r²SCAN-L predicts that a germanium-for-gallium substitution in Ca3GaO (space group No. 221) (1 in 8) (remark: doubtful: it includes the strain energy of another functional's geometry) has a substitution energy of -0.85 eV.
HISS gives In4AlPAs4 (space group No. 119) a calculated bandgap energy of 1.31 eV.